Q: What does r²SCAN give for Te [Pm-3m]?
A: The lattice constant a is 3.187 Å, the crystallographic density D_x is 6.543 g/cc, the mean nearest-neighbour distance is 3.187 Å and the min. internuclear distance is 3.187 Å.
Experimentally, Te (P3121) has a density of 6.232 g/cm³ (298 K).

Task: estimate the HISS result for the (11-20) surface of KMnSbI6 [P312] (7.6 Å film).
Answer: ionization potential 7.19 eV

Q: What does MS-PBEl give for Bi substituting for W (site 1 of 3) in W2SeTe3 [P-6m2] (1 in 12) (remark: doubtful: the moment doesn't fit the electron count, so bands are partly filled on this k-mesh)?
A: The net spin magnetic moment per cell is 0.655 Bohr magnetons and the maximum spin magnetic moment on a single atom is 0.225 Bohr magnetons.

Task: estimate the HSEsol result for the (010) surface of BeZnSe2 [Pmn21] (7.6 Å film).
Answer: calculated minimum direct band gap 3.525 eV

Q: What does GGA-PBEsol give for substitutional iron on the titanium site (Fe_Ti) (site 1 of 2) in monoclinic CrTiHfN3 [Cm] (substituted fraction x = 1/6)?
A: The electronic DOS in a window of about ±0.4 eV centered on the Fermi energy is 0.379 states/eV per atom, the degree of spin polarisation around E_F is -22.92 %, the net spin magnetic moment per cell is 14.33 Bohr magnetons and the maximum spin magnetic moment on a single atom is 2.800 Bohr magnetons.

Q: What does LAK give for substitutional bismuth on the palladium site (Bi_Pd) in tetragonal PdNiGe [P4/nmm] (substituted fraction x = 1/8)?
A: The electronic DOS in a window of about ±0.4 eV centered on the Fermi energy is 0.390 states/eV per atom.

Task: estimate the HSE result for tetragonal V8O [P42/mnm].
Answer: cell volume per atom 12.2 Å³ per atom

Q: What does r2SCAN+rVV10 give for substitutional zirconium on the tantalum site (Zr_Ta) (site 2 of 2) in monoclinic SrTa2V2O11 [Cm] (substituted fraction x = 1/4)?
A: The substitution energy E_sub is 1.45 eV.

Task: estimate the r2SCAN+rVV10 result for a sheet of InPbClI2 [Cmcm] (2 layers).
Answer: energy of cleavage 0.39 J/m2

Task: estimate the GGA-PBEsol result for neutral fluorine in an interstitial position (F_i) in triclinic H2CuSeO5 [P-1] (supercell of 36 atoms).
Answer: maximum spin magnetic moment on a single atom 0.665 Bohr magnetons

Task: estimate the LDA result for orthorhombic Nb2MoReSe8 [Pmm2].
Answer: electronic DOS in a window of about ±0.4 eV centered on the Fermi energy 0.507 states/eV per atom

Q: What does ωB97X give for a neutral Te vacancy (site 2 of 2) in Te3Se4 [C2/m] (35-atom cell) (remark: doubtful)?
A: The calculated largest E_g near the Fermi energy is 3.675 eV and the calculated energy separation between the highest filled and lowest empty states is 3.675 eV.

Task: estimate the GGA-PBEsol result for substitutional arsenic on the selenium site (As_Se) in a sheet of Ga4TeSeS2 (substituted fraction x = 1/4) (remark: doubtful).
Answer: work function Φ 5.24 eV

Q: What does HSE give for substitutional gallium on the silicon site (Ga_Si) in delta-FeAl3Si2 [Pbcn] (substituted fraction x = 1/8)?
A: The electronic DOS in a window of about ±0.4 eV centered on the Fermi energy is 0.196 states/eV per atom.

Task: estimate the r2SCAN+rVV10 result for the (010) surface of GeSi5 [P21/m] (3.9 Å film, hydrogen-capped).
Answer: E_surf with the bulk solid and H2 molecules as reference states 0.252 J/m2

Q: What does SG4 give for substitutional gold on the platinum site (Au_Pt) (next to 3 Pt and 9 Rh) in monoclinic Rh7Pt5 [C2/m] (dopant: Au, 20%)?
A: The electronic DOS in a window of about ±0.4 eV centered on the Fermi energy is 1.558 states/eV per atom.